La,Ge-codoped polar orthorhombic (Pca2_1) Hf₀.₅Zr₀.₅O₂ with La on 12.5% and Ge on 6.25% of the cation sites and compensating vacancies on 3.12% of the O sites, fully relaxed Hf₁₃Zr₁₃La₄Ge₂O₆₂ supercell, one special quasi-random structure; r2SCAN+rVV10; effective coordination number of Ge 4.4; mean bond length at Ge sites 1.820 Å; effective coordination number of O 3.0; mean bond length at O sites 2.104 Å
Ge-doped polar orthorhombic (Pca2_1) Hf₀.₅Zr₀.₅O₂ with Ge on 6.25% of the cation sites and uncompensated vacancies on 3.12% of the O sites, fully relaxed Hf₁₅Zr₁₅Ge₂O₆₂ supercell, one special quasi-random structure; r2SCAN+rVV10; effective coordination number of Ge 2.7; mean bond length at Ge sites 1.954 Å; effective coordination number of Hf 6.6; mean bond length at Hf sites 2.124 Å; effective coordination number of Zr 6.5; mean bond length at Zr sites 2.138 Å
tetragonal (P42/nmc) ZrO2 with Ge on 6.25% of the cation sites, clamped to the polar phase's (001) plane at -3% biaxial strain, in its own lowest orientation, one quasi-random Zr30Ge2O64 cell; r2SCAN+rVV10; effective coordination number of Ge 4.0; mean bond length at Ge sites 1.782 Å; effective coordination number of Zr 6.4; mean bond length at Zr sites 2.127 Å; effective coordination number of O 3.0; mean bond length at O sites 2.091 Å
P21/c monoclinic phase of ZrO₂ with Ge dopants occupying 25% of cation sites, fully relaxed Zr₂₄Ge₈O₆₄ supercell, one special quasi-random structure; r2SCAN+rVV10 (remark: the monoclinic phase is strongly distorted); effective coordination number of Ge 5.4; mean bond length at Ge sites 1.897 Å; effective coordination number of Zr 6.0; mean bond length at Zr sites 2.107 Å; effective coordination number of O 2.8; mean bond length at O sites 2.036 Å
tetragonal P42/nmc Hf₀.₅Zr₀.₅O₂ with Ge substituting 6.25% of the cations, in-plane lattice fixed to the polar phase's (111) plane at +3% biaxial strain, most stable orientation of this phase, one Hf₁₅Zr₁₅Ge₂O₆₄ special quasirandom structure; r2SCAN+rVV10 (remark: the tetragonal cell is distorted, and is tetragonal only on average); effective coordination number of Ge 4.0; mean bond length at Ge sites 1.795 Å; effective coordination number of Hf 6.2; mean bond length at Hf sites 2.119 Å; effective coordination number of Zr 6.5; mean bond length at Zr sites 2.150 Å
centrosymmetric orthorhombic (Pbcn) HfO₂ with Ge dopants on 37.5% of the metal sites, fully relaxed Hf₂₀Ge₁₂O₆₄ supercell, one special quasi-random structure; r2SCAN+rVV10; effective coordination number of Ge 5.5; mean bond length at Ge sites 1.902 Å; effective coordination number of Hf 5.8; mean bond length at Hf sites 2.076 Å; effective coordination number of O 2.7; mean bond length at O sites 1.993 Å
tetragonal P42/nmc ZrO₂ with Ge substituting 9.38% of the cations, fully relaxed Zr₂₉Ge₃O₆₄ supercell, one special quasi-random structure; r2SCAN+rVV10; effective coordination number of Ge 4.0; mean bond length at Ge sites 1.793 Å; effective coordination number of Zr 6.5; mean bond length at Zr sites 2.145 Å; effective coordination number of O 2.9; mean bond length at O sites 2.086 Å
rutile TiO₂/GeO₂ (001) superlattice, 1 and 1 cation planes in turn, stress-free, space group Cmmm; r2SCAN+rVV10 (remark: not checked against measurements); effective coordination number of Ge 6; maximum displacement d_max of Ge from its ideal site 0.00 Å; maximum displacement d_max of O from its ideal site 0.03 Å
monoclinic (P21/c) Hf0.5Zr0.5O2 with Ge on 6.25% of the cation sites and uncompensated vacancies on 1.56% of the O sites, stress-free, one quasi-random Hf15Zr15Ge2O63 cell; r2SCAN+rVV10; effective coordination number of Ge 4.3; mean bond length at Ge sites 1.948 Å; effective coordination number of Hf 6.6; mean bond length at Hf sites 2.124 Å; effective coordination number of Zr 6.5; mean bond length at Zr sites 2.129 Å
Ge-substituted Pca2₁ Hf₀.₂₅Zr₀.₇₅O₂, 3.12% of cation sites, fully relaxed Zr₂₄Hf₇GeO₆₄ supercell, one special quasi-random structure; r2SCAN+rVV10; effective coordination number of Ge 5.6; mean bond length at Ge sites 1.929 Å; effective coordination number of Zr 6.7; mean bond length at Zr sites 2.142 Å; effective coordination number of Hf 6.7; mean bond length at Hf sites 2.126 Å
Ge-substituted Pca2₁ Hf₀.₅Zr₀.₅O₂, 3.12% of cation sites, fully relaxed Zr₁₆Hf₁₅GeO₆₄ supercell, one special quasi-random structure; r2SCAN+rVV10; effective coordination number of Ge 5.7; mean bond length at Ge sites 1.931 Å; effective coordination number of Hf 6.7; mean bond length at Hf sites 2.129 Å; effective coordination number of Zr 6.7; mean bond length at Zr sites 2.141 Å
antipolar orthorhombic (Pbca) ZrO₂ where Ge occupies 6.25% of the cation sites and uncompensated vacancies occupy 1.56% of the O sites, fully relaxed Zr₃₀Ge₂O₆₃ supercell, one special quasi-random structure; r2SCAN+rVV10; effective coordination number of Ge 4.4; mean bond length at Ge sites 1.968 Å; effective coordination number of Zr 6.7; mean bond length at Zr sites 2.144 Å; effective coordination number of O 3.3; mean bond length at O sites 2.130 Å
P21/c monoclinic phase of ZrO₂ with Ge dopants occupying 12.5% of cation sites, fully relaxed Zr₂₈Ge₄O₆₄ supercell, one special quasi-random structure; r2SCAN+rVV10 (remark: the monoclinic phase is strongly distorted); effective coordination number of Ge 4.7; mean bond length at Ge sites 1.847 Å; effective coordination number of Zr 6.4; mean bond length at Zr sites 2.127 Å; effective coordination number of O 2.9; mean bond length at O sites 2.075 Å
Ge-doped polar orthorhombic (Pca2_1) ZrO₂ with Ge on 3.12% of the cation sites and uncompensated vacancies on 3.12% of the O sites, fully relaxed Zr₃₁GeO₆₂ supercell, one special quasi-random structure; r2SCAN+rVV10; effective coordination number of Ge 1.8; mean bond length at Ge sites 2.018 Å; effective coordination number of Zr 6.5; mean bond length at Zr sites 2.139 Å; effective coordination number of O 3.3; mean bond length at O sites 2.137 Å
antipolar Pbca-ZrO₂ with 18.8% of the host cations replaced by germanium, fully relaxed Zr₂₆Ge₆O₆₄ supercell, one special quasi-random structure; r2SCAN+rVV10; effective coordination number of Ge 5.3; mean bond length at Ge sites 1.888 Å; effective coordination number of Zr 6.6; mean bond length at Zr sites 2.143 Å; effective coordination number of O 3.0; mean bond length at O sites 2.074 Å
rutile TiO2 with 6 Ge for Ti in 8 formula units, one quasi-random cell, stress-free, space group Imm2; r2SCAN+rVV10 (remark: not checked against measurements); effective coordination number of Ge 6; maximum displacement d_max of Ge from its ideal site 0.04 Å; maximum displacement d_max of O from its ideal site 0.06 Å